Computed values

We ran GW (G0W0@r2SCAN) on a sheet of Zr3TiS8 (R-3m) (2 layers) and found that its calculated band gap is 1.87 eV.
When a (110) film of HgTl (about 11 Å thick, with Zn for the outermost Hg) is calculated with HSE06, the calculated band gap is 0.00 eV.
We ran vdW-DF2 on a Cr4Ni(010) slab (#69) (film thickness 7.7 Å) and found that its calculated band gap is 0.00 eV.
We ran r²SCAN on SrCaGe2N2 (#11) and found that its calculated band gap is 0.00 eV.